DFT results

gaseous SiI3N(CH3)2 was studied in PBE0-D3(BJ), where its permanent dipole moment equals 2.24 D, its HOMO level equals -7.10 eV, its calculated HOMO-LUMO gap (E<sub>LUMO</sub> − E<sub>HOMO</sub>) equals 5.29 eV, its E<sub>ZPE</sub> equals 226.4 kJ/mol and its standard molar entropy S°_m(298 K) equals 464 J/(mol K).
Within r2SCAN-D4/SMD//B3LYP-D4, the cleavage of the Si–Cl bond in SiH(SiH<sub>3</sub>)<sub>2</sub>–Cl (a cluster model of halogen-etched silicon) by HF in aqueous solution (3 extra explicit H2O, [etchant] = 1 M, associative pathway) (remark: this method missed its lab check) is found to have a complexation free energy at 25 °C (reactant complex minus separated reactants) of 28.5 kJ/mol, a free energy of activation from the separated reactants to the first transition state at 25 °C (Si–F bond formation with 2 hydrogen transfers) of 32.3 kJ/mol, a ΔG of the adduct intermediate with respect to the separate reactants at 25 °C of 3.2 kJ/mol and a relative Gibbs energy of the post-reaction complex (25 °C, separated reactants as zero) of -9.1 kJ/mol.
Within r2SCAN+rVV10, the reaction GeH4(g) → GeH3* + H* (dissociative adsorption) at the two atoms of one dimer (bare Ge and bare Ge) on clean Si(001)-2×1, with its top two layers of Ge (2.36 nm² cell) is found to have a length of the newly formed Ge-Ge bond in the product of 2.41 Å and an interatomic distance of the newly created H-Ge bond in the reaction product of 1.54 Å.
Within HSE06 on r2SCAN geometries, an O atom (bonded to 2 In and 1 Ga; 3.48 Å from the defect) at interstitial H (charge +1; as a hydroxyl; nearest metals Ga at 2.4 Å, In at 2.5 Å, Ga at 2.5 Å, In at 2.5 Å and In at 2.6 Å) in amorphous In-Ga oxide (In:Ga = 3:1) (remark: such values missed their lab check; a learned potential made the glass; the structure isn't a minimum in HSE06) is found to have a ¹⁷O NMR quadrupolar coupling parameter C_Q of 5.76 MHz.
Within r2SCAN molecular dynamics, the recoil ejection of SiF2 from the surface of clean Si(100)-p(2×2) buckled-dimer surface after addition of 8.5 F atoms per nm² (center-of-mass impulse on SiF<sub>2</sub> along the outward normal, with its Si atom 1.49 Å below the highest atom and 2 Si-Si bonds to the substrate, cell area 1.18 nm², T = 0 K) (remark: this method missed its lab check on differences between elements' cohesive energies; may be off, as the trajectory didn't conserve energy well; the threshold for a recoil of one of its atoms alone could be quite different) is found to have a threshold recoil energy of 4.99 eV and a threshold recoil energy normalized to the frozen-atom removal energy of 1.45.
the reaction RhH(PF3)4(g) + AlCl3(g) + H2(g) → RhAl(s) + 4 PF3(g) + 3 HCl(g) was studied in RPBE//rev-vdW-DF2 (remark: this method missed its lab check, putting depositions too far uphill), where its ΔE<sub>elec</sub> of reaction equals 2.31 eV, its ΔG<sub>rxn</sub> (200 °C, each gas at 1 bar) equals -0.79 eV, its ΔG<sub>rxn</sub> (300 °C, each gas at 1 bar) equals -1.39 eV and its ΔG<sub>rxn</sub> (400 °C, each gas at 1 bar) equals -1.97 eV.
Within DFT-HSE06, a substitutional Ir atom (IrGe) in Ge (using elemental reference phases for the atomic chemical potentials) (remark: an unsure finite-size correction; a hybrid suits this metal reservoir poorly; not checked against measurements) is found to have a defect formation energy E^f for a mid-gap Fermi level of 0.92 eV, a thermodynamically stable charge state at E<sub>F</sub> = E<sub>VBM</sub> + E<sub>g</sub>/2 of 0.00 e, a formation energy in the +1 charge state with the Fermi level at the valence band maximum of 0.80 eV, a formation energy in the 0 charge state with the Fermi level at the valence band maximum of 0.92 eV and a formation energy in the -1 charge state with the Fermi level at the valence band maximum of 1.32 eV.
The reaction Ru(tmm)(CO)3 → Ru(CO)3* + tmm* (Ru(tmm)(CO)3 = tricarbonyl(trimethylenemethane)ruthenium) on disordered RuO2 layer on Ru(0001), with 3.8 OH per nm² (a model of ruthenium's native oxide) (1.57 nm² cell, gas at 10 Pa) was studied in transition-state theory on rev-vdW-DF2//r2SCAN+rVV10 (remark: this method missed its lab check on sticking probabilities; includes a change of the surface's moments; its electronic state is in doubt; one patch of a glass that a learned potential made; the adsorbed molecule has a nearly broken bond; with estimated vibrations), where its log10 of the surface reaction rate constant relative to the adsorbed state, k in s⁻¹, T = 250 °C equals -2.1.
Within transition-state theory on r2SCAN+rVV10 (no better than guessing on published processes), the initial uptake of MoCl5 after the inhibitor pivalic acid (100 Pa; a full layer wherever it stays) on clean Mo(110) vs. a-Si<sub>3</sub>N<sub>4</sub>, σ(NH<sub>2</sub>) = 4.3 nm⁻², σ(NH) = 4.3 nm⁻² (p<sub>precursor</sub> = 10 Pa) (remark: this method missed its lab check on sticking probabilities; first steps on ideal surfaces, not a film's selectivity; one patch of a glass that a learned potential made; the slab has a lower form; this approach missed its lab check on selectivity; uptake on Si3N4 may be too low) is found to have a log10 of the ratio of the uptake rate on Mo(110) to that on Si<sub>3</sub>N<sub>4</sub> at 250 °C of 56.3.
Within transition-state theory on ωB97M-V//r2SCAN+rVV10, bis(ethylcyclopentadienyl)ruthenium adsorbed on a full inhibitor layer of pivalic acid (bound by tBuCOOH + OH* → C5H9O2* + H2O; 2.8 per nm²) on OH-terminated amorphous SiO<sub>2</sub> (4.1 OH nm⁻²) (slab cell with a surface area of 1.45 nm²) (remark: not checked against measurements; one patch of a glass that a learned potential made; the slab has a lower form; with estimated vibrations) is found to have an E<sub>a</sub>(molecular desorption, 250 °C) in the Arrhenius rate law of 0.70 eV, a log10 of the molecular desorption rate constant in s⁻¹ at 150 °C of 9.9, a log10 of the molecular desorption rate constant in s⁻¹ at 250 °C of 11.5 and a log10 of the molecular desorption rate constant in s⁻¹ at 350 °C of 12.6.
Within rev-vdW-DF2, Cr-doped 2H-WS<sub>2</sub> monolayer (free-standing) with Cr replacing W and a neighbouring adsorbed H atom (remark: not checked against measurements) is found to have a pair binding energy for neutral defects (energy released on pairing) of 0.72 eV.
Within r2SCAN-D4//ωB97X-D3(BJ), the gas-phase dissociative ionization e⁻ + nHexNH2 → CH3CH2CH2CH2CH2CH2⁺ (rearranged) + NH2 + 2 e⁻ (parent molecule: hexylamine) is found to have a 0 K thermochemical threshold energy of 10.15 eV.
Within r2SCAN+rVV10, Si-doped wurtzite AlN with Si on 6.25% of cation sites and charge-compensating vacancies on 2.08% of cation sites ((0001) film, equibiaxial strain +1%, one SQS realization, cell contents Al<sub>44</sub>Si<sub>3</sub>N<sub>48</sub>) (remark: not checked against measurements) is found to have a √(C<sub>33</sub>^D/ρ) of 10.86 km/s.
R3m-structured InGaZnO<sub>4</sub> with 7.7×10²⁰ Si atoms per cubic centimeter in place of 6.25% of its Ga atoms (crystal with separate Ga and Zn layers, neutral dopants in a periodic supercell, undoped r2SCAN lattice parameters, without SOC) was studied in DFT-r2SCAN (remark: not checked against measurements), where its Fermi level position above the conduction band edge of the undoped host in the rigid-band approximation (RBA) at the same electron count equals 1.000 eV and its rigid-band density of states at the Fermi level of the undoped host at the same electron concentration equals 1.5e+21 per eV per cm³.
a single gas-phase pair of neutral H and Mo atoms (lowest state found, referenced to the free atoms) was studied in scalar-relativistic LDA (remark: not checked against measurements), where its V(r = 1.2 Å) equals 0.355 eV, its V(r = 1.3 Å) equals -1.140 eV and its V(r = 1.4 Å) equals -2.058 eV.
Within rev-vdW-DF2, the dissociation of Ta(CH<sub>3</sub>)<sub>2</sub>(NH<sub>2</sub>)Cl<sub>2</sub>* into Ta(CH<sub>3</sub>)<sub>2</sub>(NH)Cl<sub>2</sub>* and H* on N-terminated ε-TaN(10-11) (remark: a reactant or product has no intact minimum) is found to have a TS N···H distance (bond cleavage) of 1.32 Å, a magnitude of the imaginary frequency at the transition state in the rigid-slab approximation of 1514 1/cm, a net charge on the adsorbate at the saddle point (Bader partitioning) of -0.71 e and a ZPE(TS) − ZPE(reactant state) of -0.22 eV.
Within r2SCAN+rVV10, a freestanding Hf<sub>0.5</sub>Zr<sub>0.5</sub>O<sub>2</sub> membrane with (110) faces and 6 cation layers, derived from the tetragonal P42/nmc polymorph (indices in the a, b, c = 3.6, 3.6, 5.2 Å setting, Hf/Zr alternating plane by plane, after adsorption of 2 NH<sub>3</sub> per side per 26 Å² cell) (remark: not checked against measurements; it may have no barrier to the lower form; only metastable) is found to have a surface stress component parallel to the 5.06 Å lattice vector (positive = tensile) of -1.47 N/m, a surface stress component perpendicular to the 5.06 Å axis (positive in tension) of -1.63 N/m and an abs. shear surface stress (along the 5.06 Å cell axis) of 0.00 N/m.
the vapor-phase conversion of TiBr4 to Ti(CH3N(CH3)NH)Br3 by protonolysis with (CH3)2NNH2 (byproduct HBr) was studied in ωB97X-D3(BJ), where its first reactant's reacting Ti–Br bond length equals 2.30 Å, its Mayer bond order in reactant 1 of the Ti–Br bond involved in the reaction equals 1.24, its Hirshfeld charge of Ti in the first reactant equals 0.30 e, its H–N bond length (reacting bond, second reactant) equals 1.01 Å and its Mayer bond index for the H-N bond that reacts in the second reactant equals 0.99.
Within rev-vdW-DF2, ScHBr2 adsorbed on Al/Sc-terminated Al3Sc(111) (remark: this method missed its lab check) is found to have an E<sub>form</sub> (ref. Sc(s), HBr(g), H<sub>2</sub>(g)) of -5.41 eV.
Zr(OiPr)4 adsorbed on hydroxylated α-Al2O3(0001), with 15.3 bridging OH per nm² (molecular adsorption, coverage 0.73 nm⁻²) was studied in RPBE-D3//r2SCAN+rVV10 (remark: not checked against measurements; counts from the monomer, though the vapour can be largely dimers), where its binding energy to the surface (negative if bound) equals -2.02 eV.
Within DFT-r2SCAN, O in an interstitial position (O<sub>i</sub>) in GaN (charge state +1, 1 unpaired electron) is found to have a nearest-neighbor O–N distance of 1.36 Å, a k<sub>stretch</sub>(O–N) for the nearest N of 33.6 eV/Å², an O–Ga interatomic distance (2 closest Ga neighbours) of 1.94 Å and a k<sub>stretch</sub>(O–Ga) for the 2 nearest Ga atoms of 6.5 eV/Å².
Within ωB97X-D3(BJ), the gas-phase reaction between InF<sub>3</sub> and SiCl<sub>2</sub> yielding the insertion product In(SiCl<sub>2</sub>F)F<sub>2</sub> is found to have a first reactant's reacting In–F bond length of 1.92 Å, a Mayer bond order in reactant 1 of the In–F bond involved in the reaction of 0.91 and a Hirshfeld charge of In in the first reactant of 0.99 e.
Within DFT-r2SCAN, the C40 NbSi2(0001) / 7 atomic planes of N-terminated rock-salt TiN(111) / C40 NbSi2(0001) junction (layers given from bottom to top, coincidence supercell of 3:7:3 surface cells, strain ≤ 3.3%, close-packed directions rotated by 17° then 17° from one crystal to the next) (remark: an idealized interface) is found to have a perpendicular distance from the topmost atomic plane of the lower NbSi<sub>2</sub> to the lowest atomic plane of TiN of 1.67 Å, a smallest silicon-nitrogen distance between the lower NbSi<sub>2</sub> and the TiN of 1.84 Å, a smallest silicon-titanium distance between the lower NbSi<sub>2</sub> and the TiN of 2.92 Å, a smallest niobium-nitrogen distance between the lower NbSi<sub>2</sub> and the TiN of 2.08 Å and a smallest niobium-titanium distance between the lower NbSi<sub>2</sub> and the TiN of 2.80 Å.
rutile-phase TiO<sub>2</sub> containing 1 La and 1 Sb in place of Ti atoms per 8 formula units (configuration: lowest energy found, geometry: stress-free, space group: C2, axes: ideal rutile with a ≤ b, single domain, 0 K, fixed strain) was studied in DFT-PBEsol (remark: the same calculation in r2SCAN+rVV10 missed its lab check; the rutile cell is partly reconstructed; functionals give different forms of the rutile cell; the cell is polar, so this may be a frozen ferroelectric's response; undoped rutile TiO2 comes out much too soft), where its effective k value along c over ±1 MV/cm equals 50.3, its P<sub>ind</sub> along c (E = 1 MV/cm) equals 4.37 μC cm⁻² and its energy storage density at 1 MV/cm along c equals 2.15 J/cm³.
Within DFT-HSE06, Ru<sub>7</sub>Lu<sub>4</sub>Ge<sub>6</sub> (space group #229) (after r2SCAN structural relaxation) is found to have a ballistic-limit conductance per cross-sectional area, current crossing the (001) plane of 0.287 ×10¹⁵ S/m², a ballistic-limit conductance per cross-sectional area, current crossing the (110) plane of 0.309 ×10¹⁵ S/m² and a ballistic-limit conductance per cross-sectional area, current crossing the (111) plane of 0.321 ×10¹⁵ S/m².
Within PBE0-D3(BJ), the gas-phase reaction NiCl2(cod) → NiCl2 + cod (cod: 1,5-cyclooctadiene) (remark: a ground state's spin is unsure) is found to have a shortest Ni-C distance to the leaving group in the reactant geometry of 2.311 Å, an upper end of the range of Ni–C distances to the leaving ligand in the optimized reactant structure of 2.366 Å, a Wiberg-Mayer bond order to the leaving group (total) of 0.65, a Bader charge of the leaving ligand in the reactant of 0.25 e and a vertical bond dissociation energy, electronic energy only of 188 kJ/mol.
the reaction Mo(CH2CHCH2)Cp(CO)2* + H* → MoCp(CO)2* + CH3CHCH2* on Mo(321) was studied in rev-vdW-DF2 (remark: the saddle is only one stage's, and another may be higher; a lower path, on which other bonds change too, may exist; the barrier may be far too high, as the path may not begin at the reactant's lowest pose; DFT didn't follow the whole path), where its TS Mo···C distance (bond cleavage) equals 2.49 Å, its length of the forming C-H bond in the transition state equals 1.55 Å, its magnitude of the imaginary frequency at the transition state in the rigid-slab approximation equals 827 1/cm, its net charge on the adsorbate at the saddle point (Bader partitioning) equals -2.48 e and its ZPE(TS) − ZPE(reactant state) equals 0.11 eV.
An O atom (bonded to 1 In, 1 Ga and 1 Zn; to 2 In, 1 Ga and 1 Zn without the defect; 2.28 Å from the defect) at an O vacancy (charge +2; the missing O was bonded to 1 In, 1 Ga and 2 Zn; nearest metals Zn at 1.7 Å, Zn at 2.1 Å, Ga at 2.3 Å, In at 2.7 Å and Zn at 3.1 Å) in amorphous InGaZnO_x (In/Ga/Zn molar ratio 1/1/4) was studied in DFT-r2SCAN (remark: not checked against measurements; a learned potential made the glass; without the cell's charged background, about 0.2 eV higher per unit of positive charge; with the core hole its sign may differ), where its initial-state ΔBE(O 1s) vs. the O mean in the defect-free film equals 0.28 eV and its initial-state contribution to the O 1s binding energy shift, referenced to the same atom with no defect present equals 0.07 eV.
Within PBEsol at r2SCAN's lattice, the C–C complex (CSi–CN) in β-Si<sub>3</sub>N<sub>4</sub> (space group #176) (Cs geometry, charge q = -1) (remark: further local modes may be missing) is found to have a length of the defect's C-C bond of 1.378 Å.
a near-interface O vacancy with H incorporated in an amorphous Al<sub>2</sub>O<sub>3</sub>/bixbyite In<sub>2</sub>O<sub>3</sub>(001) stack (a-Al<sub>2</sub>O<sub>3</sub> side of interface 1, d = 5.2 Å) was studied in DFT-HSE06 (remark: one site in one model; the defect moves or rebonds away from this site; the passivant doesn't stay bonded at the defect; includes a wider rearrangement of the stack; not checked against measurements), where its binding energy relative to an isolated H atom with the Fermi level at the conduction band minimum of bixbyite In<sub>2</sub>O<sub>3</sub> (positive = bound) equals 5.58 eV.
Within DD-PBE0, nitrogen substituting for oxygen in amorphous InGaZnO<sub>4</sub> generated with a cooling rate of 3 K/ps (O site, original bond lengths 1.85 Å (Ga) and 2.03, 2.07, 2.09 Å (Zn), Fermi energy at the CBM, relative to ½N<sub>2</sub> and ½O<sub>2</sub>) (remark: a learned potential made the glass; not checked against measurements, and a related check on crystals missed; a single hole may be bound too weakly; one site in one model; includes a lasting rearrangement of the glass) is found to have a defect formation energy E^f[X^q] for q = 0 of 4.68 eV.
Within HSE06 (partly with r2SCAN force constants) + T-matrix and Boltzmann transport, a Mg-on-Ga substitution (MgGa) in GaP (charge state -1, free-carrier scattering neglected, defect concentration 1 × 10²⁰ cm⁻³, T = 300 K, RTA) (remark: the same calculation in r2SCAN missed its lab check on dopants that give free carriers; the defect's scattering is probably a little low) is found to have a phonon frequency at 50% cumulative lattice thermal conductivity of 1.8 THz and a phonon mean free path at 50% cumulative thermal conductivity of 620 nm.